DFT results

Crystal, Symmetry, Theory, Result
Ru₂PtGa₄ intermetallic, #139, r²SCAN, bulk modulus 197 GPa
NaBaBi intermetallic, #189, r²SCAN, net magnetization 0.00 Bohr magnetons per atom
scandium thorium nitride Sc₇ThN₈, #225, r²SCAN, E_surf for the lowest-energy termination of the most easily formed face 0.82 J m⁻²; work function of the most stable termination of the lowest-energy surface 1.52 eV
Ca₁₇CuMo₅ReO₃₆, #1, r²SCAN, formation energy with respect to competing phases 19 meV per atom
cesium scandium hafnium nitride CsScHf₃N₅, #160, r²SCAN, net magnetization 0.00 Bohr magnetons per atom
InHf₂NS₂, #166, r²SCAN, rigidity modulus 32 GPa; E 83 GPa
HfZrTiSi₄SbSe, #25, r²SCAN, formation enthalpy -0.70 eV/atom
Fe2PdAu, Pmma, r²SCAN, maximum local moment m_max 3.13 μB; saturation magnetic polarisation J_s 1.30 T; magnitude of the spin polarisation P at the Fermi energy 60 %; magnetic energy difference ΔE = E_other − E_FM (lowest-energy other order) 5 meV per magnetic atom